Computed values

Task: estimate the r2SCAN result for Cs3InH6 in C2/m.
Answer: calculated minimum direct band gap 2.43 eV

Q: What does HSE06 give for BaCu2GeO4 in I222?
A: The calculated minimum direct band gap is 2.79 eV and the density ρ is 5.72 g/cm³.

Q: What does r2SCAN give for alpha-bismuth triborate?
A: The calculated minimum direct band gap is 4.94 eV.

Q: What does r²SCAN+U give for BaFe(SO4)2 in C2/m?
A: The calculated minimum direct band gap is 3.55 eV.

Task: estimate the HSE06 result for Ruddlesden–Popper Ba3Sn2O7.
Answer: calculated minimum direct band gap 3.87 eV

Q: What does HSE06 give for Li2AuSCl in Pnma?
A: The calculated minimum direct band gap is 3.54 eV.

Task: estimate the HSE06 result for Tl2PdSe2 in Pbam.
Answer: calculated minimum direct band gap 0.86 eV

Task: estimate the r²SCAN+U result for Cr3F7 in Cmmm.
Answer: calculated minimum direct band gap 2.52 eV

Task: estimate the PBE result for Ca2Hf5O12 in P1.
Answer: calculated minimum direct band gap 4.59 eV

Task: estimate the HSEsol result for Ra2SbBr in Fm-3m.
Answer: calculated minimum direct band gap 1.69 eV, density ρ 7.24 g/cm³ and signed distance to the hull of all other phases (positive above) 28 meV/atom

Q: What does HSE06 give for LiAuO2 in Pmmm?
A: The calculated minimum direct band gap is 2.80 eV.

Task: estimate the HSE06 result for BiScO2Br2 in P4mm.
Answer: calculated minimum direct band gap 4.00 eV

Q: What does r²SCANh give for Li2ZnAl2S5 in P2_1?
A: The calculated minimum direct band gap is 4.81 eV, the density ρ is 2.47 g/cm³ and the signed distance to the hull of all other phases (positive above) is 25 meV/atom.

Task: estimate the HSE06 result for HfTa2O6 in P4_2/mnm.
Answer: calculated minimum direct band gap 0.98 eV

Q: What does HSE06 give for CaInBr3 in Cmcm?
A: The calculated minimum direct band gap is 4.03 eV.

Task: estimate the r²SCAN+rVV10 result for Tl2Mn2CrS4 in Ibam.
Answer: calculated minimum direct band gap 0.49 eV

Task: estimate the PBE result for sodium borohydride in P6_3mc.
Answer: calculated minimum direct band gap 6.36 eV

Task: estimate the r²SCANh result for LiScS2 in I4_1/amd.
Answer: calculated minimum direct band gap 2.27 eV, density ρ 2.71 g/cm³ and signed distance to the hull of all other phases (positive above) 27 meV/atom

Task: estimate the HSE06 result for RuOsAs4 in P2/m.
Answer: calculated minimum direct band gap 1.59 eV

Task: estimate the HSEsol result for YHSe in P6_3/mmc.
Answer: calculated minimum direct band gap 2.60 eV, density ρ 5.80 g/cm³ and signed distance to the hull of all other phases (positive above) 31 meV/atom

Q: What does HSE06 give for LiAuCl2 in P6_3/mmc?
A: The calculated minimum direct band gap is 4.34 eV.

Q: What does r²SCAN+rVV10 give for La3(CN2)4I in P21/m?
A: The calculated minimum direct band gap is 2.38 eV.

Q: What does HSE06+D3 give for CaMn2P2 in P-3m1?
A: The calculated minimum direct band gap is 2.09 eV and the density ρ is 3.64 g/cm³.

Q: What does r2SCAN give for Sn2P2O7 in Fdd2?
A: The calculated minimum direct band gap is 4.19 eV.

Task: estimate the HSE06 result for LaBe2H7 in Cm.
Answer: calculated minimum direct band gap 3.47 eV

Task: estimate the r²SCAN+D4 result for As3PTeS4 in P-1.
Answer: calculated minimum direct band gap 1.85 eV

Q: What does HSE06 give for NbSe2Br2 in C2/m?
A: The calculated minimum direct band gap is 1.92 eV.

Q: What does HSE06 give for FeWN2 in P6_3/mmc?
A: The calculated minimum direct band gap is 1.53 eV.

Q: What does HSE06 give for Cs3TlMo2O8 in P-3m1?
A: The calculated minimum direct band gap is 5.73 eV.

Q: What does r2SCAN give for BaMg2F6 in Fd-3m?
A: The calculated minimum direct band gap is 7.02 eV.

Task: estimate the HSE06 result for cadmium cyanamide in R-3m.
Answer: calculated minimum direct band gap 3.70 eV

Task: estimate the r²SCAN+U result for ScMoF6 in R-3.
Answer: calculated minimum direct band gap 4.43 eV